DFT results

| Compound | Space group | Case | Theory | Vacuum work function [eV] |
|---|---|---|---|---|
| rhombohedral Ba2IrNiZn6 | R-3m | (11-20) facet, 13.2 Å film | PBEsol | 3.37 |